Simulation summary

compound & case & theory & remark & ΔG$_{RC}$ relative to isolated reactants (T = 25 °C) [kJ mol⁻¹] & Gibbs free energy of the first transition state (Si-F bond formation and 2 H transfers) relative to the separated reactants at 25 °C [kJ mol⁻¹] & Gibbs free energy of the intermediate (adduct) relative to the separated reactants at 25 °C [kJ mol⁻¹] & free energy of the second transition state (Si–O bond breaking and 2 hydrogen transfers) with respect to the isolated reactants at 25 °C [kJ mol⁻¹] & product-complex free energy at 25 °C, referenced to the free reactants [kJ mol⁻¹] \\
\hline
Si-O bond breaking by HF(aq) in a cluster model of HSQ (SiH$_{2}$(OSiH$_{3}$)-OSiH$_{3}$) & 3 further explicit waters, etchant at 1 mol/L, associative path & ωB97M-V/SMD//B3LYP-D4 & this method missed its lab check & 33.0 & 50.9 & 46.7 & 47.3 & 23.9 \\